* layered hexagonal (held flat) AlN with Y on 33.3% of the cation sites, clamped to the wurtzite phase's (0001) plane at +1% biaxial strain, one quasi-random Al32Y16N48 cell: DFT (r2SCAN) (remark: not checked against measurements) relative energy with respect to the wurtzite film 286.2 meV per formula unit
* layered hexagonal AlN co-doped with 8.33 cat% Ca and 8.33 cat% Hf, held flat, film constrained in plane to the (0001) net of the wurtzite phase, equibiaxial strain 0%, alloy modeled by one Al40Ca4Hf4N48 SQS: DFT (PBEsol) (remark: not checked against measurements) relative energy with respect to the wurtzite film 322.0 meV per formula unit
* layered hexagonal (held flat) AlN with Ca on 16.7% of the cation sites and Zr on 16.7% of the cation sites, clamped to the wurtzite phase's (0001) plane at -2% biaxial strain, one quasi-random Al32Ca8Zr8N48 cell: HSE06 on r2SCAN+rVV10 geometries (remark: not checked against measurements) relative energy with respect to the wurtzite film 422.5 meV per formula unit